Simulation summary

Within r2SCAN ΔSCF on r2SCAN+rVV10 geometries, a surface N atom (bonded to 2 H, N and Al; donating an H bond to N; 0.2 Å below the adsorbate-free surface's top heavy atom; one of 2 alike) beside reacted ClF3 (split into ClF2 (with no bond to the surface) and F (on H)) on AlN(0001) with NH₂ (θ = 3/4) and NH₃ (θ = 1/4) coadsorbed on separate top-layer Al atoms (coverage 1.00 per nm²) (remark: its lab check passed, but had no case like this; the slab has an unscreened polarization field; the slab's own field lowers the top's lines by roughly 0.55 eV against the substrate's; other products may be lower) is found to have a core-level N 1s binding energy (from the vacuum level of the adsorbate-free surface, calibrated to one measured line) of 403.54 eV, a core-level N 1s binding-energy shift (relative to the substrate's own line) of 2.84 eV and an initial-state part of the N 1s shift (relative to the substrate's own line) of 1.96 eV.
Within rev-vdW-DF2, solid Fe(C5Me5)(C4H4N) (C4H4N has SMILES c1cc[n-]c1) (molecular crystal, space group P21/c, 4 formula units per primitive cell, an ordered model of a disordered crystal) is found to have a mean Fe-N bond length of 2.039 Å, a mean Fe-C bond length of 2.035 Å, a shortest intermolecular N-H contact of 2.41 Å, a shortest intermolecular C-H contact of 2.58 Å and a shortest intermolecular H-H contact of 2.22 Å.